First-principles data

[optB88-vdW] WMoTe4 (space group Cm), Cr substituting for W, 1 in 6: M_tot per cell = 0.000 μ_B, maximum site-projected spin moment = 1.148 μ_B
[DFT-PBE] SrMg (space group Pm-3m), (110) surface, 17.8 Å film: surface energy per unit area = 0.5 J/m^2
[DFT (LDA)] SnSi3Ge4 (space group P3m1, no. 156), gallium at the tin position, 1-in-4 replacement: D(E) averaged from about 0.4 eV below to about 0.4 eV above EF = 0.080 states/eV per atom
[LAK] SrCaFe4As4 (space group Cmmm, no. 65) (remark: doubtful: it includes the strain energy of another functional's geometry): ΔHf = -0.1 eV atom⁻¹
[PET-MAD-S 1.6 (machine-learned potential)] InBP2(11-20) surface (space group P3m1, no. 156), 7.3 Å thin film: surface energy per unit area = 0.2 J/m^2
[DFT (LDA)] HfSTe (space group P3m1, no. 156), free-standing 2D crystal, thickness 1 layer: vacuum work function = 5.1 eV
[TPSS] BiSb3SeSTe4, free-standing 2D crystal: conduction band minimum below the vacuum level = 4.4 eV
[DFT-PBEsol] LaSbTe (space group P4/nmm, no. 129), neutral tellurium-site vacancy, periodic cell with 24 atoms: average outward movement of the atoms coordinating the defect site = 0.109 Å, largest displacement magnitude among host-lattice atoms = 0.140 Å